- MgLa2GaN (P4/mmm): HSE volume per atom 22.7 A^3/atom
- ordered Ti0.5Zr0.5GeAs (#99): MACE-MPA-0 (machine-learned potential) volume per atom 17.6 A^3/atom
- ZnSi (#166): HSE (remark: doubtful: it relaxed to a cell whose proportions differ from the given one's by over 8%) volume per atom 15.0 A^3/atom
- Al2BPAs2 (#156), -0.5% biaxial strain in the (0001) plane: GGA-PBEsol volume per atom 18.8 A^3/atom
- PbMgSSe (C2/m): PET-OMat-S (machine-learned potential) volume per atom 28.7 A^3/atom
- ordered Cd0.375Hg0.25Zn0.375S (#156), at 4.5 GPa: HSE volume per atom 22.1 A^3/atom
- NaYIn2Br6 (#146): r2SCAN+rVV10 volume per atom 33.2 A^3/atom
- ordered Ga0.5Al0.5As0.75P0.25 (#42): PET-MAD-S 1.6 (machine-learned potential) volume per atom 22.2 A^3/atom
- half-Heusler MgPtSb (F-43m), +1% biaxial strain in the (110) plane: GGA-PBEsol volume per atom 20.8 A^3/atom
- K2PbGeBr6 (#146), at 6 GPa: r²SCAN volume per atom 28.0 A^3/atom
- TiNiGe (#62), +1.5% biaxial strain in the (001) plane: PET-OMat-S+D3(BJ) (machine-learned potential) volume per atom 13.7 A^3/atom
- ScZrRuPt (F-43m), +2% biaxial strain in the (001) plane: HSE volume per atom 17.5 A^3/atom
- Ca4Ru (Pm-3m): PET-OMat-S (machine-learned potential) volume per atom 34.9 A^3/atom
- Rb2AsOF5 (#107): SevenNet-0+D3(BJ) (machine-learned potential) volume per atom 17.6 A^3/atom
- Ti2MoNi (P4/mmm): r²SCAN volume per atom 14.6 A^3/atom
- C11b FeAl2: GGA-PBEsol (remark: doubtful: it relaxed to a cell whose proportions differ from the given one's by over 8%) volume per atom 12.5 A^3/atom
- ordered SnS0.4Se0.4Te0.2 (#160), -2.4% biaxial strain in the (10-10) plane: GGA-PBEsol volume per atom 25.4 A^3/atom
- ordered Ga0.75Al0.25N (#121), +1.2% biaxial strain in the (001) plane: GGA-PBEsol volume per atom 11.3 A^3/atom
- HgCd6SeTe6 (#160): GGA-PBEsol volume per atom 33.4 A^3/atom
- TaMo6 (#166), +1% biaxial strain in the (0001) plane: GGA-PBEsol volume per atom 15.8 A^3/atom
- MgPdO3 (#182): r²SCAN volume per atom 11.1 A^3/atom
- MgAs2P2 (#14): TPSS volume per atom 21.8 A^3/atom
- Li4BaSb2 (#166): SCAN+rVV10 volume per atom 24.5 A^3/atom
- Rb2CaBrClI2 (#71): r²SCAN volume per atom 40.4 A^3/atom